freestanding ZrO2 membrane with (101) faces and 6 cation layers, derived from the tetragonal P42/nmc polymorph, indexed on a 3.6 × 3.6 × 5.2 Å cell, with 2 H2O taken up on each face, doped with 1 Ge for Zr per 45 Å² cell, dopants in the second cation layer by PBEsol on r²SCAN+rVV10 geometries (remark: not checked against measurements; sensitive to the arrangement of H) → change in vacuum-level offset upon doping (face nearer the dopants minus far face) 0.23 eV
unsupported w-AlN(0001) film (P6_3mc, 7 cation layers), 2×2 cell (33 Å²), OH⁻ on the +P face and H⁺ on the −P face, 3 each, 1 Y-for-Al substitution(s) in the middle layers by PBEsol on r²SCAN+rVV10 geometries (remark: not checked against measurements; sensitive to the arrangement of H; its sign can depend on which middle layer the dopants took) → Δ[E_vac(+P face) − E_vac(−P face)] on doping -0.18 eV